{"formula": "ordered inverse spinel zinc orthostannate", "sg": "P4122, No. 91", "case": "bismuth incorporated on the zinc sublattice, Wyckoff 4c, CN = 4 (O), d_avg = 1.99 Å", "xc": "DFT (r2SCAN)", "number of unpaired electrons per defect of charge +3": 0.0, "number of unpaired electrons per defect of charge +2": 1, "number of unpaired electrons per defect of charge +1": 0.0, "m_loc(Bi), q = +2, PAW-sphere projection [μ_B]": 0.07}
{"formula": "Si (silicon)", "case": "chromium on a lattice site", "xc": "DFT (r2SCAN)", "number of unpaired electrons per defect of charge 0": 2, "number of unpaired electrons per defect of charge -1": 3, "m_loc(Cr), q = 0, PAW-sphere projection [μ_B]": 2.57, "m_loc(Cr), q = -1, PAW-sphere projection [μ_B]": 2.78}
{"formula": "ZrO2 (zirconia)", "sg": "P42/nmc, No. 137", "case": "ruthenium incorporated on the zirconium sublattice", "xc": "DFT (r2SCAN)", "remark": "the spin is unsure", "number of unpaired electrons per defect of charge +4": 2, "number of unpaired electrons per defect of charge +2": 2, "number of unpaired electrons per defect of charge +1": 3, "number of unpaired electrons per defect of charge -1": 1, "number of unpaired electrons per defect of charge -4": 0.0, "m_loc(Ru), q = +4, PAW-sphere projection [μ_B]": 1.26}
{"formula": "ordered Sc0.125Al0.875N", "sg": "Cm, No. 8", "case": "germanium incorporated on the scandium sublattice, ordered phase of the alloy", "xc": "DFT (r2SCAN)", "number of unpaired electrons per defect of charge +1": 0.0, "number of unpaired electrons per defect of charge 0": 1, "number of unpaired electrons per defect of charge -1": 0.0}
{"formula": "wurtzite InN", "sg": "P63mc", "case": "C on N's site", "xc": "DFT (r2SCAN)", "number of unpaired electrons per defect of charge 0": 1, "m_loc(C), q = 0, PAW-sphere projection [μ_B]": 0.22}
{"formula": "beta-gallium oxide", "case": "nickel in an interstitial position", "xc": "DFT (r2SCAN)", "remark": "a lower state may be missing", "number of unpaired electrons per defect of charge +4": 0.0, "number of unpaired electrons per defect of charge +3": 3, "number of unpaired electrons per defect of charge +2": 2, "number of unpaired electrons per defect of charge +1": 1, "number of unpaired electrons per defect of charge 0": 0.0, "m_loc(Ni), q = +3, PAW-sphere projection [μ_B]": 1.86}
{"formula": "hexagonal germanium dioxide", "case": "titanium in an interstitial position", "xc": "DFT (r2SCAN)", "remark": "the spin is unsure; a lower state may be missing", "number of unpaired electrons per defect of charge +4": 0.0, "number of unpaired electrons per defect of charge +2": 0.0, "number of unpaired electrons per defect of charge +1": 1, "number of unpaired electrons per defect of charge 0": 0.0, "m_loc(Ti), q = +1, PAW-sphere projection [μ_B]": 0.87}
{"formula": "cuprite cuprous oxide", "case": "phosphorus incorporated on the copper sublattice", "xc": "DFT (r2SCAN)", "number of unpaired electrons per defect of charge +2": 0.0, "number of unpaired electrons per defect of charge +1": 1, "number of unpaired electrons per defect of charge -1": 1, "number of unpaired electrons per defect of charge -2": 0.0, "m_loc(P), q = +1, PAW-sphere projection [μ_B]": 0.13, "m_loc(P), q = -1, PAW-sphere projection [μ_B]": 0.07}
{"formula": "hexagonal boron nitride", "case": "aluminum in an interstitial position", "xc": "r2SCAN+rVV10", "remark": "the spin is unsure; a lower state may be missing", "number of unpaired electrons per defect of charge +3": 0.0, "number of unpaired electrons per defect of charge +1": 0.0, "number of unpaired electrons per defect of charge 0": 1, "number of unpaired electrons per defect of charge -1": 0.0, "m_loc(Al), q = 0, PAW-sphere projection [μ_B]": 0.10}
{"formula": "InP (indium phosphide)", "case": "oxygen incorporated on the phosphorus sublattice", "xc": "r2SCAN+rVV10", "number of unpaired electrons per defect of charge +1": 0.0, "number of unpaired electrons per defect of charge 0": 1, "number of unpaired electrons per defect of charge -1": 0.0, "m_loc(O), q = 0, PAW-sphere projection [μ_B]": 0.04}
{"formula": "α-silicon nitride", "case": "magnesium incorporated on the silicon sublattice, Wyckoff 6c, CN = 4 (N), d_avg = 1.73 Å", "xc": "DFT (r2SCAN)", "number of unpaired electrons per defect of charge -1": 1, "number of unpaired electrons per defect of charge -2": 0.0}
{"formula": "GeAsSe", "sg": "Pnna, No. 52", "case": "antimony incorporated on the selenium sublattice", "xc": "r2SCAN+rVV10", "number of unpaired electrons per defect of charge +1": 0.0, "number of unpaired electrons per defect of charge 0": 1, "number of unpaired electrons per defect of charge -1": 0.0, "m_loc(Sb), q = 0, PAW-sphere projection [μ_B]": 0.26}
{"formula": "Pb2ZrTiO6 (PZT 50/50)", "sg": "R3m, No. 160", "case": "zinc incorporated on the zirconium sublattice", "xc": "DFT (r2SCAN)", "number of unpaired electrons per defect of charge -1": 1, "number of unpaired electrons per defect of charge -2": 0.0}
{"formula": "zinc-blende AlP", "sg": "F-43m", "case": "interstitial Ru", "xc": "DFT (r2SCAN)", "remark": "the spin is unsure; a lower state may be missing", "number of unpaired electrons per defect of charge +2": 0.0, "number of unpaired electrons per defect of charge +1": 1, "number of unpaired electrons per defect of charge 0": 2, "number of unpaired electrons per defect of charge -2": 0.0, "m_loc(Ru), q = +1, PAW-sphere projection [μ_B]": 0.71, "m_loc(Ru), q = 0, PAW-sphere projection [μ_B]": 1.38}
{"formula": "ZnInGaO4 (indium gallium zinc oxide)", "sg": "R3m, No. 160", "case": "tungsten incorporated on the indium sublattice", "xc": "DFT (r2SCAN)", "remark": "the spin is unsure", "number of unpaired electrons per defect of charge +3": 0.0, "number of unpaired electrons per defect of charge +2": 1, "number of unpaired electrons per defect of charge +1": 2, "m_loc(W), q = +2, PAW-sphere projection [μ_B]": 0.84, "m_loc(W), q = +1, PAW-sphere projection [μ_B]": 1.70}
{"formula": "cubic yttrium oxide", "sg": "Ia-3, No. 206", "case": "palladium incorporated on the yttrium sublattice, at the 8a Wyckoff position with 6 O nearest neighbours, average distance 2.28 Å", "xc": "DFT (r2SCAN)", "remark": "the spin is unsure", "number of unpaired electrons per defect of charge +1": 0.0, "number of unpaired electrons per defect of charge 0": 1, "number of unpaired electrons per defect of charge -1": 2, "number of unpaired electrons per defect of charge -2": 1, "number of unpaired electrons per defect of charge -3": 0.0, "m_loc(Pd), q = 0, PAW-sphere projection [μ_B]": 0.63}